GaGeBr [Cmcm] by r²SCAN+rVV10 -> shear modulus G 19.1 GPa, Young modulus 46.4 GPa, lateral contraction ratio ν 0.21, density 4.64 g/cc, bulk modulus 23.1 GPa, universal anisotropic index 1.8
Cu2In3 [P-3m1, trigonal] by r2SCAN -> formation enthalpy 0.01 eV/atom
K3NaMg2Sn2 [Pm, monoclinic] by r²SCAN shifted to the HSE06 gap -> long-wavelength index of refraction 3.59, ion-clamped dielectric constant 12.9, index of refraction at 589 nm 3.13, optical birefringence (λ → ∞) 0.748, 589 nm birefringence 0.659, direct absorption onset at α = 1 μm⁻¹ 0.66 eV
B2 LaHg by r2SCAN -> Drude plasma frequency 4.81 eV, vF,rms 4.92 ×10⁵ m/s, product of electrical resistivity ρ and carrier mean free path λ 12.0 ×10⁻¹⁶ Ω m², transport spin polarisation -11 %
LaCoO3 [C2/c] by r²SCAN+U -> distance between the nearest cobalt and oxygen atoms 1.88 angstrom, distance between the nearest lanthanum and oxygen atoms 2.46 angstrom
ZrRh5Si [P4/mmm, tetragonal] by r2SCAN -> Zr-site Vzz -0.28 ×10²¹ V/m², Zr quadrupolar asymmetry parameter ηQ 0.00, Zr quadrupolar coupling constant CQ (absolute value) 1.18 MHz, highest ν_NQR(Zr) 0.353 MHz, Si-site Vzz 1.08 ×10²¹ V/m², Si quadrupolar asymmetry parameter ηQ 0.00
ZnTi4N3 [P63/mmc] by r2SCAN -> interband contribution to ε2 at 0.5 eV 65, interband contribution to ε2 at 0.75 eV 55, interband contribution to ε2 at 1 eV 48, interband contribution to ε2 at 1.25 eV 31, interband contribution to ε2 at 1.5 eV 23, interband contribution to ε2 at 2 eV 24
EuNiO3 [Pnma, orthorhombic], 151Eu Mössbauer spectrum by r2SCAN -> isomer shift at Eu nuclei (EuF3 standard) -0.2 mm/s
Zr2FeCu [Fm-3m, cubic] by r2SCAN -> average Bader volume of Zr 15.2 Å³, average Bader volume of Fe 19.6 Å³, average Bader volume of Cu 17.9 Å³
La2YAu3 [Cmmm, orthorhombic] by r2SCAN -> Bader partial charge averaged over La sites 1.46 e, Bader partial charge averaged over Y sites 1.75 e, Bader partial charge averaged over Au sites -1.56 e
Pb2MgNpO8 [Cmmm, orthorhombic] by HSE06 -> calculated bandgap energy 2.97 eV
La2Au4Al3Si [P-4m2, tetragonal] by r2SCAN -> formation enthalpy -0.78 eV/atom
PbMn2I6 [C2/m, monoclinic] by HSE06 -> largest sphere-integrated Mn moment magnitude 4.64 Bohr magnetons
TlSr2YCl8 [P2/m] by r²SCAN+rVV10 -> calculated direct gap Eg^dir 4.40 eV, calculated Eg^SOC 4.30 eV
GaCrVO6 [P4_2nm, tetragonal] by r²SCAN+U -> Cr quadrupolar coupling constant CQ (absolute value) 23.4 MHz, highest ν_NQR(Cr) 13.0 MHz, V-site Vzz 1.93 ×10²¹ V/m², V quadrupolar asymmetry parameter ηQ 0.99, V quadrupolar coupling constant CQ (absolute value) 2.43 MHz, highest ν_NQR(V) 0.465 MHz
K3Na2InBr6 [C2/m] by r²SCAN + spin-orbit coupling -> valence-band spin splitting 0.00 meV, valence-band spin-splitting coefficient α 0.00 eV Å, SOC-induced conduction-band spin splitting 0.00 meV, conduction band spin splitting parameter αc 0.00 eV Å
Na3NdY2S6 [C2/m, monoclinic] by r2SCAN -> CBM effective mass 0.57 m_e
BaCa2Ag2 [Cmc2_1, orthorhombic] by r2SCAN -> Bader partial charge averaged over Ba sites 1.12 e, Bader partial charge averaged over Ca sites 1.20 e, Bader partial charge averaged over Ag sites -1.76 e
Heusler Ni2HfAl [Fm-3m] by r2SCAN -> absorption cross section per particle volume (C_abs/V) for a small sphere immersed in water, 400 to 700 nm 14 μm²/μm³, absorption cross section per particle volume (C_abs/V) for a small sphere immersed in water, 700 to 1350 nm 9.6 μm²/μm³
HfH2Po [R3m, rhombohedral] by r2SCAN -> distance between the nearest hafnium and hydrogen atoms 2.10 angstrom, shortest H–H distance 2.14 angstrom, distance between the nearest hydrogen and polonium atoms 2.77 angstrom
Tb2Al [Pnma, orthorhombic] by r2SCAN -> interband contribution to ε2 at 3 eV 14, interband contribution to ε2 at 5 eV 5.0
Y12Co6Ni [Im-3, cubic] by r2SCAN -> total magnetic moment per atom 0.01 μ_B/atom
Ca2Ir3ZnGe4 [P-4m2] by r2SCAN -> interband contribution to ε2 at 3 eV 8.0, interband contribution to ε2 at 5 eV 6.5
rodolicoite (FePO4) by r²SCAN+U -> in-plane (ab) electron effective mass 15 m_e